First-principles data

Y5Cu4Ag in P4/mmm
functional: r2SCAN
rigidity modulus: 35.6 GPa
Young's modulus of elasticity: 92.1 GPa
Poisson's ratio ν: 0.29
density: 6.26 g cm⁻³
hydrostatic bulk modulus: 74.2 GPa
universal elastic anisotropy (AU): 0.00

IrSe2F in C2/m
functional: r2SCAN
energy above the ground-state hull: 34 meV atom⁻¹
cohesive energy of the solid: 4.07 eV atom⁻¹
density: 8.16 g cm⁻³
E_form (SOC): -0.801 eV atom⁻¹

ZrNbCr in #74
functional: r2SCAN
average atomic basin volume of zirconium from Bader analysis: 16.6 Å3
average atomic basin volume of niobium from Bader analysis: 21.2 Å3
average atomic basin volume of chromium from Bader analysis: 17.6 Å3

Sr₆BiAs₂I₃ in #12
functional: r²SCAN+rVV10
principal EFG component Vzz at the Bi site: 12.4 ×10²¹ V/m²
electric field gradient asymmetry η at the bismuth nucleus: 0.01
magnitude of the Bi quadrupole coupling constant: 127 MHz
maximum bismuth nuclear quadrupole resonance (NQR) frequency: 21.1 MHz
principal EFG component Vzz at the As site: 3.77 ×10²¹ V/m²
electric field gradient asymmetry η at the arsenic nucleus: 0.01